Crystal; System; Functional; Remark; Result
H-covered Si(001)-2×1; "reaction GeH3SiH3(g) + H* → GeH3* + SiH4(g) (exchange with a surface group; the molecule's Ge atom gives one of its own H atoms to the leaving group, and takes the surface's) at a surface Ge atom next to Ge, 2.36 nm² cell"; RPBE//r2SCAN+rVV10; not checked against measurements; "activation energy from the adsorbed state 1.20 eV; ΔE‡ relative to separated reactants 1.62 eV; Ea,rev (from adsorbed products) 1.73 eV; effective barrier with desorption included (largest climb from any state to a later one along the reaction path) 1.62 eV"
hydroxylated monoclinic HfO2(-111) surface with terminal and bridging OH densities of 2.3 and 2.3 nm⁻², respectively; reaction O-H* + MoF6 → O-MoF5* + HF (first ligand exchange), 1.31 nm² surface cell; r2SCAN+rVV10; "this method missed its lab check on barriers; other bonds change too"; "activation energy from the adsorbed state 0.92 eV; apparent activation energy (TS relative to the separated reactants) -1.97 eV; activation energy of the reverse reaction starting from the adsorbed products 0.54 eV"
Si(100)-(2×1), with one H on each dimer atom, carrying the product of MoO2Br2 → MoOBr2(H)* + O* (with what it took from the surface in brackets); reaction MoHOBr2* + H2 → MoH2Br2(OH)*, 1.18 nm² supercell; r2SCAN+rVV10; "not checked against measurements; a higher saddle may lie on the way"; "activation barrier from the adsorbed state 1.44 eV; apparent barrier (transition state vs. separated reactants) 1.39 eV"
amorphous SiO2 surface bearing 4.1 Si-CH3 groups per square nanometer; etch step (*O)2Si(CH3)2 + HF(g) + H2O(g) → (*O)2SiF(CH3) + CH4(g) + H2O(g) (HF replacing CH3, with H2O as the proton's relay), at the Si atom initially bonded to two O (1.64, 1.65 Å) and two C (1.84, 1.85 Å), 1.85 Å bond cleaved, 1.45 nm² surface cell; HSE06-D3(BJ)//r2SCAN+rVV10 with a ωB97M-V cluster correction; "r2SCAN+rVV10 missed its lab check on barriers; may include the release of crowding strain; one patch of a glass that a learned potential made; one site of one small amorphous model"; "activation energy from the adsorbed state 2.19 eV; E(TS) − E(separated reactants) 1.28 eV; reverse barrier height measured from the adsorbed product state 3.34 eV"
(0001) surface of β-Si3N4 covered by 6.0 NH2 and 6.0 NH per nm²; reaction N-H* + CoCp2 → N-Co(C5H5)* + CpH (first ligand exchange), 1.50 nm² surface cell; HSE06-D3(BJ)//r2SCAN+rVV10; "r2SCAN+rVV10 missed its lab check on barriers; a spin crossing wasn't calculated; its electronic state is in doubt"; "activation energy from the adsorbed state 2.05 eV; apparent activation energy (TS relative to the separated reactants) 1.48 eV; activation energy of the reverse reaction starting from the adsorbed products 0.30 eV; overall reaction barrier, maximum energy rise from any state to a subsequent state, including product desorption 2.05 eV"
otherwise H-passivated 4H-SiC(0001) surface with bilayer-high steps; "reaction SiH2Cl2(g) → SiH2Cl* + Cl* (dissociative adsorption; SiH2Cl goes to the C atom and Cl to the Si atom) at an atom of a step's edge and a top atom bonded to it (bare C and bare Si), 2.62 nm² surface cell"; r2SCAN+rVV10; "this method missed its lab check on barriers; no saddle was found; the barrier from the intact adsorbed state is unknown"; energy barrier measured from the start of the path 0.00 eV
Ge(100)-(2×1):H with one H per dimer atom; etch step (*Ge)2(*GeH)GeH + HF(g) + H2O(g) → (*Ge)2(*GeH)GeF + H2(g) + H2O(g) (HF replacing H, with H2O as the proton's relay), 1.28 nm² surface cell; HSE06-D3(BJ)//r2SCAN+rVV10 with a CCSD(T) cluster correction; r2SCAN+rVV10 missed its lab check on barriers; "activation energy from the adsorbed state 1.91 eV; E(TS) − E(separated reactants) 1.27 eV; reverse barrier height measured from the adsorbed product state 1.95 eV"
a-Al2O3 slab with 7.2 surface OH per nm²; "reaction [C6H6N]* + Mo(C6H6)2 → [C6H6N]Mo(C6H6)* + C6H6 at a full inhibitor layer of aniline (bound by aniline + OH* → C6H6N* + H2O; 4.5 per nm²), less one molecule per cell,, 1.11 nm² supercell"; HSE06-D3(BJ)//r2SCAN+rVV10; "not checked against measurements; from a constrained structure, not a true saddle; one patch of a glass that a learned potential made; the slab has a lower form; the true top may be higher"; activation barrier from the adsorbed state 2.73 eV
AlN(0001):H; reaction CH3(g) + H* → CH4(g) (abstraction by a radical) at a surface Al atom, three out of four top-layer atoms carry H, 1.00 nm² simulation cell; RPBE//r2SCAN+rVV10; r2SCAN+rVV10 missed its lab check on barriers; "activation energy from the adsorbed state 0.36 eV; apparent activation energy (TS relative to the separated reactants) -0.17 eV; activation energy of the reverse reaction starting from the adsorbed products 0.96 eV; overall reaction barrier, maximum energy rise from any state to a subsequent state, including product desorption 0.36 eV"
clean Si(001)-(2×1) with its surface layer replaced by P; reaction 2 P (top layer) → P2(g) + a dimer vacancy (desorption of a group V dimer) at the two atoms of one dimer (bare P and bare P), 2.36 nm² surface cell; HSE06-D3(BJ)//r2SCAN+rVV10; "not checked against measurements; for the first to leave a perfect terrace; no saddle was found"; ΔE‡ 6.10 eV
Ru(0001), with a full layer of H in fcc hollows; reaction aniline → C6H6N* + H* (by C-H scission), 1.01 nm² cell; r2SCAN+rVV10; this method missed its lab check on barriers; "activation barrier from the adsorbed state 2.24 eV; apparent barrier (transition state vs. separated reactants) 1.42 eV"
rutile SnO2(110) after surface fluorination to a terminal F coverage of 4.7/nm² and a bridging F coverage of 4.7/nm²; etch step *SnF + *O + HF(g) + H2O(g) → *SnF-F + *O-H + H2O(g) (HF splitting its H-F bond over SnF and O, with H2O as the proton's relay), 1.29 nm² surface cell; ωB97M-V//r2SCAN+rVV10; "not checked against measurements; a barrierless path may exist; a higher saddle may lie on the way; sensitive to the slab's thickness; the products lie above the transition state; the saddle covers only a later part of the step"; "energy barrier from the start of the reaction path 0.15 eV; energy of the transition state relative to the isolated reactants -0.96 eV"